Calculations on Sn4Se3S (Cm) with HSE06 (remark: doubtful: it includes the strain energy of another functional's geometry) yield a mixing energy relative to SnS and SnSe in the P21/m structure of 1.295 meV per atom. With LAK, we obtain for Sn4SeS3 (Cm) (remark: doubtful: it includes the strain energy of another functional's geometry) a mixing energy relative to SnS and SnSe in the P21/m structure of 0.917 meV per atom.